The band of the skeletal bend at C bonded to Ni and O (mixed with the skeletal bend at Ni bonded to three C and three Rh; 2 modes per cell) at the reacting site after the step Ni(CO)4 → Ni(CO)3* + CO* on pristine Rh(111) slab (lateral cell size 1.0 nm²) was studied in r2SCAN+rVV10 (remark: such values missed their lab check in r2SCAN+rVV10; the product may have lower forms), where its intensity-weighted band center in the harmonic approximation equals 405 cm^-1.
Within RPBE//r2SCAN+rVV10, the removal of one surface atom as GeS(g) on initially clean Ge(100)-p(2×2) with buckled dimers after adsorption of 6.3 S atoms per nm² (lateral cell area of 1.28 nm²) (remark: not checked against measurements; a rebuilt layer, which a real surface needn't reach; an upper bound) is found to have an E_removal (easiest site found, any ligands from the surface) of 1.06 eV.
the reaction Hf(CH3O)(MeCp)2(CH3)(NH3)* → Hf(CH3O)(MeCp)2(CH3)* + NH3* on Hf/N-terminated HfN(100) was studied in rev-vdW-DF2 (remark: this method missed its lab check; the barrier may be far too high, as the path may not begin at the reactant's lowest pose; only an estimate, as no saddle converged), where its activation barrier relative to the adsorbed reactant equals 1.17 eV.
Within rev-vdW-DF2, a parallel bilayer of CdI₂-type PbBr₂ in AbC BcA stacking (site order: bottom to top, uppercase = anion) (remark: not checked against measurements) is found to have a VBM relative to the vacuum level above of -7.079 eV and an E_CBM − E_vac (top side) of -4.432 eV.